[HSE06 ΔSCF on r²SCAN+rVV10 geometries] beta-Si3N4 (0001) (clean surface), F atom (bonded to Si of the surface) of reacted SiF4 (split into F3Si (on N and Si) and F (on Si)), coverage 0.67 per nm² (remark: its lab check passed, but had no case like this; the surface is metastable, as it has a lower form; other products may be lower): binding energy Eb of the fluorine 1s level with respect to the vacuum level of the surface without adsorbates (calibrated to one measured line) = 691.74 eV